Computed values

an O vacancy in amorphous InGaZnO4 of low density (5.24 g/cm³), mean over O sites bonded to 2 Ga + 2 Zn by r2SCAN (remark: a learned potential made the glass; not checked against measurements) => energy relative to the average O site (charge +2) 0.37 eV
interstitial H in a non-crystalline In-Ga-Zn mixed oxide (In:Ga:Zn = 4:2:3 by moles of metal), mean over O sites bonded to 3 In by r2SCAN (remark: a learned potential made the glass; not checked against measurements) => energy relative to the average O site (charge +1) -0.18 eV
interstitial H in a non-crystalline In-Ga-Zn mixed oxide (In:Ga:Zn = 2:1:2 by moles of metal), mean over O sites bonded to 3 In + 1 Zn by r2SCAN (remark: a learned potential made the glass; not checked against measurements) => energy relative to the average O site (charge +1) 0.10 eV